Computed values

Q: What does r2SCAN+rVV10 give for KIn₄As₃Se₂ [P-4m2] (elements: metals)?
A: The ΔE for the lowest-energy site swap of two unlike atoms is 2.94 eV.

Task: estimate the DFT (r2SCAN) result for ErPdAs [F-43m] (elements: metals) (remark: another defect is cheaper).
Answer: ΔE for the lowest-energy site swap of two unlike atoms 4.81 eV